amorphous InGaZnO$_{4}$ generated with a cooling rate of 270 K/ps, O atom (bonded to 1 In, 1 Ga and 2 Zn at 1.90 to 2.27 Å), quenched sample no. 4, free of defects by HSE06 on r2SCAN geometries (remark: such values missed their lab check; a learned potential made the glass) => ¹⁷O quadrupolar coupling constant C_Q -4.82 MHz